Simulation summary

crystal & symmetry & system & functional & remark & Seebeck coefficient α for a doping density of 1e+18/cm³ at 600 K [μV/K] & Seebeck coefficient α for a doping density of 1e+19/cm³ at 600 K [μV/K] & Seebeck coefficient α for a doping density of 1e+20/cm³ at 600 K [μV/K] & Seebeck coefficient α for a doping density of 1e+21/cm³ at 600 K [μV/K] \\
\hline
Bi$_2$Cu$_2$O$_2$TeSe & No. 99 & holes & r2SCAN + spin-orbit coupling & The undoped crystal's own electrons and holes change the coefficient by 10 μV/K or more up to 10²⁰ per cm³ at 300 K, up to 10²⁰ at 600 K and up to 10²¹ at 900 K, and the second set's often at heavier doping and lower temperature too. Those values, of which some even have their sign reversed, hang on the gap, and on giving electrons and holes the same relaxation time. r2SCAN usually makes a gap too narrow. HSE06 gives these bands a gap of 0.25 eV & 13 & 23 & 113 & 115 \\